formula & case & method & remark & ¹⁷O QCC (C_Q) [MHz] \\
\hline
amorphous InGaZnO4 of low density (5.24 g/cm³) & O atom (bonded to 1 In, 1 Ga and 2 Zn; 2.67 Å from the defect) at interstitial H (charge -1; as H on metal; nearest metals Ga at 1.6 Å, In at 2.7 Å, Ga at 2.7 Å, Ga at 2.9 Å and Zn at 2.9 Å) & LAK on r2SCAN geometries & such values missed their lab check; a learned potential made the glass; usually not the lowest form at this charge & -1.51 \\